{"compound": "tetragonal hafnium oxide", "method": "r²SCAN shifted to the HSE06 gap", "refractive index at 589 nm (across c)": 2.17, "refractive index at 589 nm (along c)": 2.07, "measured": "HfO2 (phase not stated): refractive index = 2.08 (at 600 nm, 298 K), refractive index = 1.95 (infrared)"}
{"compound": "YMg2PaS6", "space_group": "R3", "method": "r²SCAN shifted to the HSE06 gap", "refractive index at 589 nm (across c)": 2.52, "refractive index at 589 nm (along c)": 2.53}